DFT-HSE06 predicts that a defect pair of Ag at the Zn position and the O vacancy in wurtzite ZnO (charge 0, spin 1/2, about Cs symmetry, nucleus: Zn with 3 O at 1.94 to 1.95 Å, 2.77 Å from the atom with the most spin, mean of 2 alike) (remark: this charge is never the stable one; the isotropic part lacks core polarization) has a ⁶⁷Zn Fermi contact parameter a of 71.3 MHz and a ⁶⁷Zn dipolar hyperfine coupling T (A∥ = a_iso + 2T) of 6.48 MHz.